Simulation summary

| Crystal | Space group | Case | Method | Strain energy E_s [meV per atom] | τ_shear [GPa] |
|---|---|---|---|---|---|
| monoclinic ZnCdGa4O8 | C2/m, No. 12 | [001]–[010] shear strain: +3.6% | GFN1-xTB (tight binding) | 0.999 | 0.777 |